Simulation summary

* RbHB2P2O9 (P2_1/c, No. 14): r2SCAN meta-GGA Bader partial charge averaged over Rb sites 0.92 e, Bader partial charge averaged over H sites 0.68 e, Bader partial charge averaged over B sites 2.46 e, Bader partial charge averaged over P sites 3.90 e, Bader partial charge averaged over O sites -1.59 e
* PrIr4B4 (P4_2/n, No. 86): r2SCAN meta-GGA Bader partial charge averaged over Pr sites 1.75 e, Bader partial charge averaged over Ir sites -0.59 e, Bader partial charge averaged over B sites 0.15 e
* Sr2Mg4Ge3Si (P-4m2): r2SCAN meta-GGA Bader partial charge averaged over Sr sites 1.37 e, Bader partial charge averaged over Mg sites 1.50 e, Bader partial charge averaged over Ge sites -2.37 e, Bader partial charge averaged over Si sites -1.65 e
* FeRh2Cu (P4/mmm, No. 123): r2SCAN meta-GGA Bader partial charge averaged over Fe sites 0.73 e, Bader partial charge averaged over Rh sites -0.45 e, Bader partial charge averaged over Cu sites 0.16 e
* Ca2ScPt7As3 (I-4m2, No. 119): r2SCAN meta-GGA Bader partial charge averaged over Ca sites 1.46 e, Bader partial charge averaged over Sc sites 1.75 e, Bader partial charge averaged over Pt sites -0.64 e, Bader partial charge averaged over As sites -0.06 e
* EuThGe2O7 (C2): r2SCAN meta-GGA Bader partial charge averaged over Eu sites 1.69 e, Bader partial charge averaged over Th sites 2.82 e, Bader partial charge averaged over Ge sites 2.48 e, Bader partial charge averaged over O sites -1.35 e
* HgGe2S2 (R-3m): r²SCAN+rVV10 Bader partial charge averaged over Hg sites 0.03 e, Bader partial charge averaged over Ge sites 0.74 e, Bader partial charge averaged over S sites -0.76 e
* Nb2VSn (P4_2/mmc, No. 131): r2SCAN meta-GGA Bader partial charge averaged over Nb sites 0.31 e, Bader partial charge averaged over V sites 0.44 e, Bader partial charge averaged over Sn sites -1.07 e
* zinc tellurite (ZnTeO3) (P2_1/c, No. 14): r2SCAN meta-GGA Bader partial charge averaged over Zn sites 1.37 e, Bader partial charge averaged over Te sites 2.37 e, Bader partial charge averaged over O sites -1.25 e
* NiPt2 (I4/mmm): r2SCAN meta-GGA Bader partial charge averaged over Ni sites 0.50 e, Bader partial charge averaged over Pt sites -0.25 e
* NiSnOS (P-1, No. 2): r2SCAN meta-GGA Bader partial charge averaged over Ni sites 0.89 e, Bader partial charge averaged over Sn sites 1.30 e, Bader partial charge averaged over O sites -1.26 e, Bader partial charge averaged over S sites -0.93 e
* LiTlCdBr4 (P2_1/m, No. 11): r²SCAN+rVV10 Bader partial charge averaged over Li sites 0.89 e, Bader partial charge averaged over Tl sites 0.73 e, Bader partial charge averaged over Cd sites 1.04 e, Bader partial charge averaged over Br sites -0.67 e
* FeNi9Al2 (P4/mmm, No. 123): r2SCAN meta-GGA Bader partial charge averaged over Fe sites 0.53 e, Bader partial charge averaged over Ni sites -0.51 e, Bader partial charge averaged over Al sites 2.04 e
* Rh2TaIn (Pmmm, No. 47): r2SCAN meta-GGA Bader partial charge averaged over Rh sites -0.92 e, Bader partial charge averaged over Ta sites 1.36 e, Bader partial charge averaged over In sites 0.48 e
* Zr6Al7 (R-3m, No. 166): r2SCAN meta-GGA Bader partial charge averaged over Zr sites 0.74 e, Bader partial charge averaged over Al sites -0.63 e
* C12H17ClN4O (P-1, No. 2): r²SCAN+rVV10 Bader partial charge averaged over C sites 0.45 e, Bader partial charge averaged over H sites 0.07 e, Bader partial charge averaged over O sites -1.21 e, Bader partial charge averaged over N sites -1.30 e, Bader partial charge averaged over Cl sites -0.21 e
* Pd7Cu2 (P-31m, No. 162): r2SCAN meta-GGA Bader partial charge averaged over Pd sites -0.08 e, Bader partial charge averaged over Cu sites 0.28 e
* KGdTe2 (R-3m, No. 166): r²SCAN+rVV10 Bader partial charge averaged over K sites 0.79 e, Bader partial charge averaged over Gd sites 1.78 e, Bader partial charge averaged over Te sites -1.28 e
* C16H12N2NiO5 (P-1, No. 2): r²SCAN+rVV10 Bader partial charge averaged over N sites -1.33 e, Bader partial charge averaged over H sites 0.19 e, Bader partial charge averaged over Ni sites 1.31 e, Bader partial charge averaged over C sites 0.33 e, Bader partial charge averaged over O sites -1.25 e
* LaHf2Rh2 (I4/mmm, No. 139): r2SCAN meta-GGA Bader partial charge averaged over La sites 1.39 e, Bader partial charge averaged over Hf sites 1.28 e, Bader partial charge averaged over Rh sites -1.97 e
* titanium monoxide (TiO) (P1, No. 1): r²SCAN+U Bader partial charge averaged over Ti sites 1.45 e, Bader partial charge averaged over O sites -1.45 e
* Pd6Au3Te (P2_1/m, No. 11): r2SCAN meta-GGA Bader partial charge averaged over Pd sites -0.01 e, Bader partial charge averaged over Au sites -0.12 e, Bader partial charge averaged over Te sites 0.41 e
* Y2AlSn2 (Immm, No. 71): r2SCAN meta-GGA Bader partial charge averaged over Y sites 1.55 e, Bader partial charge averaged over Al sites 0.19 e, Bader partial charge averaged over Sn sites -1.64 e
* Pt2AuBi8 (C2/m, No. 12): r²SCAN+rVV10 Bader partial charge averaged over Pt sites -0.84 e, Bader partial charge averaged over Au sites -0.53 e, Bader partial charge averaged over Bi sites 0.28 e
* Li2Mn3GaO8 (C2/m): r²SCAN+U Bader partial charge averaged over Li sites 0.90 e, Bader partial charge averaged over Mn sites 1.94 e, Bader partial charge averaged over Ga sites 1.98 e, Bader partial charge averaged over O sites -1.20 e
* CrCoRuGa (F-43m, No. 216): r2SCAN meta-GGA Bader partial charge averaged over Cr sites 0.84 e, Bader partial charge averaged over Co sites -0.25 e, Bader partial charge averaged over Ru sites -0.90 e, Bader partial charge averaged over Ga sites 0.31 e
* Rb2CeO3 (C2/m, No. 12): r2SCAN meta-GGA Bader partial charge averaged over Rb sites 0.81 e, Bader partial charge averaged over Ce sites 2.28 e, Bader partial charge averaged over O sites -1.30 e
* Mg2Ag9In (P4/mmm, No. 123): r2SCAN meta-GGA Bader partial charge averaged over Mg sites 1.57 e, Bader partial charge averaged over Ag sites -0.40 e, Bader partial charge averaged over In sites 0.42 e
* Na2ThGeS4 (P2/m, No. 10): r2SCAN meta-GGA Bader partial charge averaged over Na sites 0.87 e, Bader partial charge averaged over Th sites 2.34 e, Bader partial charge averaged over Ge sites 0.92 e, Bader partial charge averaged over S sites -1.25 e
* Pb2AcPaSe6 (R3): r²SCAN+rVV10 Bader partial charge averaged over Pb sites 1.00 e, Bader partial charge averaged over Ac sites 2.04 e, Bader partial charge averaged over Pa sites 2.19 e, Bader partial charge averaged over Se sites -1.04 e
* MgFeP2O7 (P-1, No. 2): r²SCAN+U Bader partial charge averaged over Mg sites 1.79 e, Bader partial charge averaged over Fe sites 1.54 e, Bader partial charge averaged over P sites 3.90 e, Bader partial charge averaged over O sites -1.59 e
* ScRh6Ir (P4/mmm, No. 123): r2SCAN meta-GGA Bader partial charge averaged over Sc sites 1.59 e, Bader partial charge averaged over Rh sites -0.24 e, Bader partial charge averaged over Ir sites -0.14 e